Within DFT-LDA, Pca2₁ Hf₀.₅Zr₀.₅O₂ with Mg on 3.12% and Ta on 6.25% of the cation sites (unstressed, one Zr₁₅Hf₁₄Ta₂MgO₆₄ SQS, uniform polarization inversion, polar → tetragonal → reversed polar) (remark: not checked against measurements) is found to have an energy barrier to polarisation reversal, ΔEb of 53.5 meV per formula unit, an energy of the switched state relative to the initial state, with the dopant sites unchanged of -1.0 meV per formula unit and a spontaneous polarization Ps (half the switched charge along c) of 56.7 μC/cm².

The C-N pair (C off-centre on a vacant Ni site and N off-centre on a vacant Ni site) in NiSi (Pnma) (MnP type structure, 96-site supercell, 5.17 Å apart, on lattice sites 4.08 Å apart, sharing no host neighbours, C beside 4 Si and 1 Ni, N beside 3 Si and 1 Ni) was studied in r2SCAN meta-GGA (remark: not checked against measurements; may include binding to the vacancies beside the guests; the interaction reaches far, so further shells and periodic images may matter), where its binding energy (positive for attraction) equals 0.159 eV.